DFT results

At the r2SCAN+rVV10 level, SrIn2S4 (space group Fddd) shows a total magnetic moment per atom of 0.0 Bohr magnetons per atom.